Calculated properties

compound  case  functional  remark  minimum energy thermochemically required for the reaction at 0 K [eV]
the gas-phase dissociative ionization e⁻ + TaEtCl3 → TaCl3⁺ + C2H5 + 2 e⁻  -  CCSD(T)//ωB97X-D3(BJ)  not checked against measurements  10.25
gas-phase ion-pair formation e⁻ + Cr(CO)5(NCMe) → Cr(CO)5⁻ + MeCN⁺ + e⁻  NCMe: acetonitrile  B2GP-PLYP-D3(BJ)//ωB97X-D3(BJ)  not checked against measurements; the double hybrid and the other functionals disagree; spin-contaminated  11.83